A surface Al atom (bonded to 4 O; 1.8 Å below the surface's top heavy atom; one of 9 alike) of bare non-crystalline Al2O3 was studied in PBEsol ΔSCF on r²SCAN+rVV10 geometries (remark: one small patch, and a learned potential made the glass; its calibration, in a metal, may not carry over), where its vacuum-referenced Al 2p3/2 core-level binding energy calibrated against one experimental peak equals 79.87 eV.